Simulation summary

## In₂GaSe₃ (P1, triclinic)
PET-MAD-S 1.6+D3(BJ) (machine-learned potential) results
remark: without LO-TO splitting
highest zone-center phonon frequency: 262 cm-1

## Ti₄GeSi₇ (C2, monoclinic), neutral interstitial oxygen (Oᵢ), 24 atoms per supercell
DFT (r2SCAN) results
largest shift of a host atom: 0.362 Å